DFT results

formula  symmetry  system  theory  remark  mean in-plane tensile surface stress [N/m]
ScHf2Zr3N6  C2/m  (10-1) surface, ending in ScHf2Zr3N6 over ScHf2Zr3N6  r2SCAN  -  3.8
(100) triclinic PdNF surface  P-1, #2  top layer F, then Pd  r2SCAN+rVV10  -  0.2
(10-10) hexagonal CeZnIn surface  P6_3/mmc, #194  top layer ZnIn, then 2 Ce  r2SCAN  -  1.7
Ru2Al3  I4/mmm  (103) surface, ending in Al over Ru  r2SCAN  -  3.1
(010) monoclinic K3DyAs2S8 surface  C2/c, #15  top layer half a layer of K, then KS2  r2SCAN+rVV10  4f levels left out  0.2
(110) monoclinic Mg2VN3 surface  C2/c, #15  top layer Mg, then N and Mg  r2SCAN  -  -1.5
(001) orthorhombic ScVO4 surface  Cmcm, #63  top layer half a layer of Sc, then O  r2SCAN  -  -0.3
(0001) hexagonal Zr5Pb3S surface  P6_3/mcm, #193  top layer half a layer of Zr2S, then Zr3Pb3  r2SCAN  -  1.2
(110) orthorhombic YBO2Te surface  Cmc2_1, #36  top layer Te, then Y  r2SCAN  -  0.4
(110) tetragonal Ta2Co2AlSb surface  I-42d, #122  top layer Ta2Co2AlSb, then Ta2Co2AlSb  r2SCAN  -  1.8
(0001) 4H-Ge surface  -  top layer Ge, then Ge, pattern: 2 of 2 that end so  r2SCAN  -  -0.2
ZrCu2P2  P-3m1  (10-12) surface, ending in P over Cu  r2SCAN  -  -0.4
YFeCo3B  P6/mmm  (10-11) surface, ending in half a plane of Y over Fe  r2SCAN  -  0.9
(100) simple cubic Bi surface  Pm-3m, #221  top layer Bi, then Bi  r2SCAN+rVV10  -  0.0
(100) tetragonal La3Ag surface  P4/mmm, #123  top layer half a layer of La, then LaAg  r2SCAN  -  0.7
Zr5AgSb3  P63/mcm  (10-10) surface, ending in Sb over Zr  r2SCAN  -  2.2
PbZrO3  Amm2  (100) surface, ending in half a plane of PbO over ZrO2  r2SCAN  -  1.4
(001) orthorhombic YCoGa surface  Pnma, #62  top layer Y, then Ga  r2SCAN  -  1.6
(011) orthorhombic AgPS surface  Pnma, #62  top layer Ag, then P  r2SCAN  -  0.9
(211) tetragonal Zr2Rh surface  I4/mcm, #140  top layer Rh, then Zr  r2SCAN  -  1.6
(001) orthorhombic VSb2O5 surface  Pnma, #62  top layer half a layer of O, then half a layer of Sb, half a layer of V, half a layer of O, half a layer of O, O, half a layer of O, half a layer of V, half a layer of Sb, 2 Sb, V, 2 O, half a layer of O and 4 O  r2SCAN+U  -  0.1
Y3Mg2RhIr2In  Amm2  (010) surface, ending in Y over Ir  r2SCAN  -  0.6
(001) monoclinic Tb3Pd7P4 surface  C2/m, #12  top layer half a layer of Pd, then Pd and Tb  r2SCAN  -  0.2
(101) tetragonal FeGa4Al surface  I4/mcm, #140  top layer half a layer of Ga2Al, then Ga, Fe, Ga, Ga2Al and Ga  r2SCAN  -  0.6
(010) orthorhombic La2NiIrZn4 surface  Amm2, #38  top layer La2NiIrZn4, then La2NiIrZn4  r2SCAN  -  1.2
(103) tetragonal MgIr3Ga2 surface  P4/mmm, #123  top layer MgIr3Ga2, then MgIr3Ga2  r2SCAN  -  3.8
(111) CsCl-type LaMg surface  -  top layer half a layer of Mg, then La  r2SCAN  -  0.7
(110) triclinic Ca2CrN3 surface  P-1, #2  top layer Ca, then N  r2SCAN  -  0.2
(110) orthorhombic Ba2Sc2O5 surface  Pbam, #55  top layer O, then BaSc  r2SCAN  -  0.7
(100) tetragonal BaAu3Ge surface  P4/nmm, #129  top layer half a layer of BaAuGe, then 2 Au  r2SCAN  -  0.4
(0001) ilmenite-type ZnGeO3 surface  -  top layer Zn, then 3 O  r2SCAN  -  -1.4
Ir3Ge  I4/mcm  (110) surface, ending in half a plane of Ir over Ir  r2SCAN  -  0.9